First-principles data

crystal	symmetry	system	theory	result
Cu₂SiTe₃	Cc, monoclinic	C in an interstitial position (Cᵢ)	the study of a defect (r2SCAN+rVV10, against HSE06's band edges)	defect's formation energy in mid-gap, under the growth that favours it 3.82 eV; interstitial's formation energy in mid-gap, from its element 3.19 eV
alpha-stannous tungstate	-	Pt in an interstitial position (Ptᵢ)	the study of a defect (r2SCAN, against HSE06's band edges)	defect's formation energy in mid-gap, under the growth that favours it 3.51 eV; interstitial's formation energy in mid-gap, from its element 2.20 eV
yttrium scandium oxide (Y₃ScO₆)	R-3, rhombohedral	antisite O on the Sc sublattice (O_Sc)	the study of a defect (r2SCAN, against HSE06's band edges, with one trapped carrier's self-interaction removed)	defect's formation energy in mid-gap, under the growth that favours it 3.85 eV; defect's formation energy in mid-gap on its cheapest site, under the growth that favours it 3.85 eV
PZT 50/50	I4mm, tetragonal	Pb-site Tl (Tl_Pb)	the study of a defect (r2SCAN, against HSE06's band edges)	defect's formation energy in mid-gap, under the growth that favours it 0.00 eV
lutetium bismuth oxide (LuBi₃O₆)	R-3, rhombohedral	Bi-site Zn (Zn_Bi)	the study of a defect (r2SCAN, against HSE06's band edges)	defect's formation energy in mid-gap, under the growth that favours it 0.48 eV
CdAlSbTe	R3m	Zn on Cd's site	the study of a defect (r2SCAN+rVV10, against HSE06's band edges)	defect's formation energy in mid-gap, under the growth that favours it -0.01 eV
YAl7N8	Cm	Co on Al's site	the study of a defect (r2SCAN, against HSE06's band edges)	defect's formation energy in mid-gap, under the growth that favours it 1.90 eV
cristobalite-like germanium diselenide	I-42d, tetragonal	P in an interstitial position (Pᵢ)	the study of a defect (r2SCAN+rVV10, against HSE06's band edges)	defect's formation energy in mid-gap, under the growth that favours it 1.78 eV; interstitial's formation energy in mid-gap, from its element 1.78 eV